{"formula": "ordered CdS0.4Se0.2Te0.4", "sg": "Cm", "case": "neutral Se-on-S antisite defect (Se_S) (site 1 of 2), supercell size: 30 atoms, reference: pure elements", "xc": "r²SCAN+rVV10", "remark": "doubtful: it includes the strain energy of another functional's geometry", "defect formation enthalpy ΔHf [eV]": 0.13}
{"formula": "Y4Sb3", "sg": "I-43d", "case": "Bi substituting for Sb, 1 in 12", "xc": "HSE06", "remark": "doubtful: it includes the strain energy of another functional's geometry", "substitution energy E_sub [eV]": 0.61}
{"formula": "manganese disulfide", "sg": "Pm", "case": "neutral native S interstitial (S_i), 24-atom simulation cell, Mn-rich chemical potentials", "xc": "vdW-DF2", "remark": "doubtful: it includes the strain energy of another functional's geometry", "defect formation enthalpy ΔHf [eV]": 3.79}
{"formula": "Cd3Hg4STe6", "sg": "Cm", "xc": "HSE06", "average nearest-neighbor distance around Cd (CN = 4) [Å]": 2.803}
{"formula": "Y5Bi4Se(110)", "sg": "I4/m", "case": "13.7 Å slab", "xc": "PBEsol", "density of states within about 0.2 eV of the Fermi energy [states/eV per atom]": 0.271}
{"formula": "RbCl3(100)", "sg": "P-1", "case": "11.0 Å slab", "xc": "PET-OMat-S (machine-learned potential)", "specific surface energy [J/m^2]": 0.05}
{"formula": "CuZn2Al", "sg": "Pmmn", "xc": "PBEsol", "computed Eg [eV]": 0.00}
{"formula": "LaSc3O6", "sg": "R3", "case": "neutral vacancy on the Sc sublattice (V_Sc) (site 1 of 3), periodic cell with 40 atoms", "xc": "HSE06", "average nearest-neighbor outward relaxation at the defect site [Å]": 0.185, "maximum atomic displacement in the host lattice [Å]": 0.628}
{"formula": "Co5Ag3", "sg": "P1", "case": "substitutional Au on the Ag site (Au_Ag) (next to 6 Ag and 6 Co), 1-in-12 replacement", "xc": "PBEsol", "cell length a [Å]": 2.632, "lattice parameter b [Å]": 4.590, "c [Å]": 8.940, "doped-site bond distance d_avg, averaged over the 12 nearest neighbours [Å]": 2.677, "relative change in volume per atom [%]": 0.190}
{"formula": "ScBiO3(001)", "sg": "P2_1/c", "case": "15.0 Å slab", "xc": "HISS", "electron affinity (EA) [eV]": 1.92}
{"formula": "Ba2CoB2O6(100)", "sg": "C2/m", "case": "8.3 Å slab", "xc": "HSE06", "remark": "not the ground state", "mean NN distance [Å]": 1.683, "slab thickness between the outermost nuclei [Å]": 8.017, "minimum interatomic distance [Å]": 1.345}
{"formula": "NaBaGaF6", "sg": "P312", "case": "neutral F interstitial, 27-atom cell", "xc": "RS-DDH", "computed ε(lowest unoccupied) − ε(highest occupied) [eV]": 7.330, "net spin magnetisation per cell [μ_B]": 1, "maximum site-projected spin moment [μ_B]": 0.708}
{"formula": "KNa2Au3As2", "sg": "R-3m", "xc": "SG4", "average volume per atom [Å^3/atom]": 23.4}
{"formula": "YAgS2(100)", "sg": "C2", "case": "13.3 Å slab", "xc": "r²SCAN+D3(BJ)-ATM", "electron affinity (EA) [eV]": 4.29}
{"formula": "thortveitite (Sc2Si2O7)", "sg": "C2/m", "case": "Ti substituting for Si, 1 in 8", "xc": "optB86b-vdW", "computed widest DOS gap near the Fermi level EF [eV]": 4.193, "computed ε(lowest unoccupied) − ε(highest occupied) [eV]": 4.193}
{"formula": "SrAuSbTe3(010)", "sg": "P2_1/m", "case": "11.0 Å slab", "xc": "PBEsol", "E_vac − E_VBM [eV]": 4.54}
{"formula": "VIrAl2(110)", "sg": "Fm-3m", "case": "4.3 Å slab", "xc": "HLE17", "net magnetic moment μ [μB per atom]": 0.82}
{"formula": "CsRbMgFeH6", "sg": "P3m1", "xc": "DD-RSH-CAM", "computed Eg [eV]": 6.81}
{"formula": "Ba2MnO4(100)", "sg": "I4/mmm", "case": "9.8 Å slab", "xc": "r2SCAN", "remark": "not the ground state", "density of states within about 0.2 eV of the Fermi energy [states/eV per atom]": 0.176, "spin polarization near EF [%]": 5.32, "maximum site-projected spin moment [μ_B]": 2.811}
{"formula": "Pb3Sn2Se5(100)", "sg": "Immm", "case": "8.5 Å slab", "xc": "PBEsol", "electron affinity (EA) [eV]": 3.72}
{"formula": "NaReF6(110)", "sg": "Fm-3m", "case": "8.9 Å slab", "xc": "r2SCAN", "maximum site-projected spin moment [μ_B]": 1.169}
{"formula": "beta-tridymite silica", "sg": "P6_3/mmc", "xc": "GW (G₀W₀@HSE06)", "computed Eg [eV]": 8.93, "measured": "SiO2 (phase not stated): band gap 8.95 eV"}
{"formula": "Pd2AuCu3", "sg": "P4/mmm", "xc": "r²SCAN+rVV10", "average volume per atom [Å^3/atom]": 13.4}
{"formula": "Ni2AuIn", "sg": "P4/mmm", "xc": "r²SCAN+rVV10", "remark": "doubtful: the average over energy may be far from the value at the Fermi level itself, and can even change the other way", "density of states within about 0.4 eV of the Fermi energy [states/eV per atom]": 0.542}